Calculated properties

Task: estimate the r2SCAN result for Si$_\text{Al}$–O$_\text{N}$ in w-AlN (q = 0, point group Cs).
Answer: mean distance from O to 3 Al neighbours (for the defect's O) 1.795 Å, mean distance from Si to 3 N neighbours (for the defect's Si) 1.852 Å and net spin moment 0 μB